| formula | symmetry | system | theory | distance between the Ni-Sn neighbours that the load stretches most (at 0% shear strain) [Å] | distance between the Ni-Sn neighbours that the load stretches most (at 1.4% shear strain) [Å] | distance between the Ni-Sn neighbours that the load stretches most (at 3.5% shear strain) [Å] | distance between the Ni-Sn neighbours that the load stretches most (at 7% shear strain) [Å] | distance between the Ni-Sn neighbours that the load stretches most (at 10.5% shear strain) [Å] | distance between the Ni-Sn neighbours that the load stretches most (at 14% shear strain) [Å] |
|---|---|---|---|---|---|---|---|---|---|
| Ni3Sn4 | C2/m, No. 12 | Ni3Sn4-type structure, axes b < c < a, β = 105°, in shear on (010) along [001], other stresses relaxed | DFT-r2SCAN | 2.675 | 2.686 | 2.706 | 2.746 | 2.794 | 2.849 |